- Si(110) with one Si-H bond per outermost atom, of which 4.8 per nm² are converted to Si-F, recoil ejection of F from the surface, outward normal impulse on the fluorine atom, bound to 1 surface silicon atom and recessed 0.01 Å from the highest atom, recoil energy 7.096 eV, one trajectory in a 1.25 nm² cell at 0 K: r2SCAN molecular dynamics change in potential energy ΔU at t = 6.57 fs 1.31 eV, change in potential energy ΔU at t = 14.18 fs 2.89 eV, change in potential energy ΔU at t = 23.05 fs 4.06 eV, change in potential energy ΔU at t = 33.55 fs 4.91 eV, change in potential energy ΔU at t = 47.05 fs 5.57 eV, change in potential energy ΔU at t = 63.55 fs 5.87 eV